Simulation summary

DFT (LDA) run on Hf2Ru3N5 (I4/mmm) finished: formation energy per atom = -0.90 eV atom⁻¹